Simulation summary

- NpN (Fm-3m): PET-OMat-S (machine-learned potential) polycrystalline P-wave velocity 3.884 km/s, shear sound speed (polycrystalline) 2.085 km/s, Debye temperature from elastic constants 285.6 K
- Pb7SnSe8 (Fm-3m), on the lattice of Pb7SnS8: SOGGA polycrystalline P-wave velocity 3.821 km/s, shear sound speed (polycrystalline) 1.994 km/s, Debye temperature from elastic constants 226.9 K
- Gd2C (R-3m): DFT (r2SCAN) polycrystalline P-wave velocity 3.346 km/s, shear sound speed (polycrystalline) 1.878 km/s, Debye temperature from elastic constants 216.9 K
- Y3TiN (Pm-3m): PET-OMat-S (machine-learned potential) polycrystalline P-wave velocity 5.160 km/s, shear sound speed (polycrystalline) 2.953 km/s, Debye temperature from elastic constants 345.8 K
- W6SnPb (Pm-3): MACE-MPA-0 (machine-learned potential) polycrystalline P-wave velocity 4.673 km/s, shear sound speed (polycrystalline) 1.991 km/s, Debye temperature from elastic constants 260.7 K
- Cs2NaSbBr6 (Fm-3m): PET-MAD-S 1.6+D3(BJ) (machine-learned potential) polycrystalline P-wave velocity 2.769 km/s, shear sound speed (polycrystalline) 1.556 km/s, Debye temperature from elastic constants 156.6 K
- Mo12Al3Ir (Fm-3): SevenNet-0 (machine-learned potential) polycrystalline P-wave velocity 5.984 km/s, shear sound speed (polycrystalline) 2.891 km/s, Debye temperature from elastic constants 387.7 K
- AuCu7 (Fm-3m): MACE-MPA-0 (machine-learned potential) polycrystalline P-wave velocity 4.351 km/s, shear sound speed (polycrystalline) 2.138 km/s, Debye temperature from elastic constants 304.9 K
- CaNiBr6 (R-3): DFT-PBEsol (remark: doubtful: two programs disagree under PBEsol) polycrystalline P-wave velocity 3.127 km/s
- NaCaP (F-43m): PET-MAD-S 1.6 (machine-learned potential) polycrystalline P-wave velocity 6.123 km/s, shear sound speed (polycrystalline) 3.665 km/s, Debye temperature from elastic constants 409.2 K
- Mn2GeAl (P4/mmm): DFT-PBEsol polycrystalline P-wave velocity 6.092 km/s, shear sound speed (polycrystalline) 2.966 km/s, Debye temperature from elastic constants 431.8 K
- Ga2AsP (Pmc21): DFT-PBEsol polycrystalline P-wave velocity 5.409 km/s, shear sound speed (polycrystalline) 3.144 km/s, Debye temperature from elastic constants 374.5 K
- SiGeO4 (I-4): rigid-ion Morse (force field) (remark: doubtful) polycrystalline P-wave velocity 8.587 km/s, shear sound speed (polycrystalline) 4.122 km/s, Debye temperature from elastic constants 518.3 K
- Co3Ga (Fm-3m): MACE-MPA-0 (machine-learned potential) polycrystalline P-wave velocity 5.659 km/s, shear sound speed (polycrystalline) 2.662 km/s, Debye temperature from elastic constants 393.8 K
- CoPd2 (C2/m), spins ferromagnetic: DFT-PBEsol polycrystalline P-wave velocity 5.171 km/s, shear sound speed (polycrystalline) 2.514 km/s, Debye temperature from elastic constants 354.0 K
- TiV4W (F-43m): PET-OMat-S (machine-learned potential) polycrystalline P-wave velocity 5.390 km/s, shear sound speed (polycrystalline) 2.353 km/s, Debye temperature from elastic constants 324.4 K